First-principles data

* wurtzite AlN (P63mc), Mo on Al's site, charge +1, spin 1, about C3v symmetry, nucleus: Al with 4 N at 1.87 to 1.91 Å, 3.18 Å from the atom with the most spin, mean of 6 alike: DD-PBE0 on HSE06 geometries quadrupole coupling eQVzz/h of ²⁷Al 3.66 MHz, net spin on the atom (in its Voronoi cell) 0.009 electrons
* α-Al2O3 (R-3c), Si replacing Al paired with Mg replacing Al, charge -1, spin 1/2, about C1 symmetry, nucleus: Al with 6 O at 1.83 to 2.01 Å, 3.37 Å from the atom with the most spin: PBEsol on HSE06 geometries (remark: this charge is never the stable one) quadrupole coupling eQVzz/h of ²⁷Al 2.37 MHz, net spin on the atom (in its Voronoi cell) 0.007 electrons